Calculated properties

* h-BN [P63/mmc], B on N's site next to interstitial H, at the measured lattice, charge +1, atom: B with 1 H at 1.29 Å, 2 N at 1.40 Å and 1 B at 1.84 Å, bonded to the defect's own B: r²SCAN ΔSCF (remark: such values missed their lab check, which had only other elements) initial-state term of ΔEB(B 1s) (defective minus perfect crystal) 2.09 eV